DFT (r2SCAN) gives potassium ditungstate (K<sub>2</sub>W<sub>2</sub>O<sub>7</sub>) in #14 a shear modulus of elasticity of 32 GPa and a Young's modulus of 82 GPa.
DFT (r2SCAN) predicts that IrLiO<sub>6</sub>Te in #163 has a shear modulus of elasticity of 32 GPa and a Young's modulus of 83 GPa.
DFT (r2SCAN) predicts that Ba5Bi2O9Cl2 in P63/mmc has a shear modulus of elasticity of 17 GPa and a Young's modulus of 45 GPa.
r2SCAN+rVV10 gives antimony tribromide (SbBr<sub>3</sub>) in #148 a shear modulus of elasticity of 4 GPa and a Young's modulus of 11 GPa.
DFT (r2SCAN) predicts that ordered ZrGe<sub>0.5</sub>Si<sub>0.5</sub>Se in #115 has a shear modulus of elasticity of 74 GPa and a Young's modulus of 181 GPa.
DFT (r2SCAN) predicts that La3B3N in P-1 has a shear modulus of elasticity of 45 GPa and a Young's modulus of 110 GPa.
DFT (r2SCAN) predicts that C<sub>13</sub>Ti<sub>3</sub>W<sub>10</sub> in #174 has a shear modulus of elasticity of 219 GPa and a Young's modulus of 543 GPa.
r2SCAN+rVV10 predicts that Rb15Ga(BF4)Br15 in R3m has a shear modulus of elasticity of 7 GPa and a Young's modulus of 19 GPa.
DFT (r2SCAN) predicts that Hf<sub>3</sub>Ti<sub>5</sub>V in #189 has a shear modulus of elasticity of 55 GPa and a Young's modulus of 140 GPa.
DFT (r2SCAN) predicts that AcCsO<sub>4</sub>Si in #62 has a shear modulus of elasticity of 23 GPa and a Young's modulus of 60 GPa.
DFT (PBEsol) gives AuInPtYb in #216 a shear modulus of elasticity of 26 GPa and a Young's modulus of 72 GPa.
DFT (r2SCAN) predicts that In4Hf9N6 in P-3m1 has a shear modulus of elasticity of 95 GPa and a Young's modulus of 240 GPa.
DFT (r2SCAN) predicts that Ba<sub>7</sub>IKO<sub>16</sub>TeV<sub>4</sub> in #1 has a shear modulus of elasticity of 16 GPa and a Young's modulus of 41 GPa.
DFT (r2SCAN) gives Os2Al2Si in I4mm a shear modulus of elasticity of 160 GPa and a Young's modulus of 393 GPa.
DFT (r2SCAN) predicts that N<sub>11</sub>Ti<sub>9</sub> in #123 has a shear modulus of elasticity of 133 GPa and a Young's modulus of 338 GPa.
DFT (r2SCAN) predicts that GaMgPd<sub>2</sub> in #225 has a shear modulus of elasticity of 33.8 GPa and a Young's modulus of 93.5 GPa.